{"compound": "A15 AuNb3", "system": "lead dopant on a niobium site, substitution level 1/24", "method": "r2SCAN", "length of lattice vector a [Å]": 5.238, "average distance from the dopant site to its 14 nearest neighbors [Å]": 3.097, "relative change in volume per atom [%]": 1.200}
{"compound": "monoclinic GaNi8Pt2", "space_group": "C2/m", "method": "PET-OMat-S (machine-learned potential)", "volume per atom [A^3/atom]": 12.0}
{"compound": "trigonal Cd6SSeTe4", "space_group": "P3m1", "system": "neutral cadmium vacancy (site 6 of 6), periodic cell with 36 atoms", "method": "LDA", "remark": "doubtful", "total spin moment per cell [μB]": 0.000}
{"compound": "rhombohedral AlGa4N2As3", "space_group": "R3m", "system": "(11-20) slab, slab thickness = 5.5 Å", "method": "BEEF-vdW", "E_vac − E_VBM [eV]": 5.28}
{"compound": "tetragonal YSr4Te5", "space_group": "I4/m", "system": "(110) slab, slab thickness = 21.7 Å", "method": "PBEsol", "vacuum work function [eV]": 2.30}
{"compound": "orthorhombic Fe4Bi2O9", "space_group": "Pbam", "system": "arsenic dopant on a bismuth site, substitution level 1/4", "method": "r2SCAN", "remark": "not the ground state", "total spin moment per cell [μB]": 40, "highest spin moment of any atom [μB]": 4.072}
{"compound": "tetragonal VGeO4", "space_group": "I4_1md", "method": "LAK", "net magnetic moment μ [Bohr magnetons per atom]": 0.17}
{"compound": "HfPtGe", "space_group": "P31m", "method": "PBEsol", "remark": "doubtful: the cell's symmetry or starting geometry may have kept it from a lower structure", "electronic density of states near the Fermi level (within about 0.4 eV) [states/eV per atom]": 0.409}
{"compound": "tetragonal Co2PdIrSi2", "space_group": "P4mm", "method": "HSE06", "remark": "doubtful", "volume per atom [A^3/atom]": 12.9}
{"compound": "orthorhombic CuAu3Ag3", "space_group": "Imm2", "method": "HSE06", "volume per atom [A^3/atom]": 16.9}
{"compound": "tetragonal Zr2Hf5C7", "space_group": "I4/mmm", "system": "nitrogen dopant on a carbon site (next to 2 Hf and 4 Zr), 7.14% N doping", "method": "r2SCAN", "electronic density of states near the Fermi level (within about 0.4 eV) [states/eV per atom]": 0.125}
{"compound": "Mg2Si", "space_group": "P4/nmm", "system": "(100) surface, 10.3 Å film", "method": "HSE06", "theoretical VBM–CBM gap [eV]": 0.00, "measured": "bulk Mg2Si (antifluorite, Fm-3m): band gap = 0.77 eV (0 K)"}
{"compound": "monoclinic Pd8SbP2", "space_group": "C2/m", "method": "r2SCAN+SOC", "electronic density of states near the Fermi level (within about 0.4 eV) [states/eV per atom]": 0.367}
{"compound": "antifluorite Na2Se", "system": "neutral hydrogen interstitial defect, periodic cell with 24 atoms", "method": "WC", "total spin moment per cell [μB]": 1, "highest spin moment of any atom [μB]": 0.349}
{"compound": "K2Pd2CoS4", "space_group": "Fmmm", "system": "(110) surface, 7.9 Å film", "method": "r2SCAN", "net magnetic moment μ [Bohr magnetons per atom]": 0.26}
{"compound": "tetragonal Zn2AuMn", "space_group": "I-4m2", "method": "PET-OMat-S (machine-learned potential)", "formation enthalpy [eV atom⁻¹]": -0.10}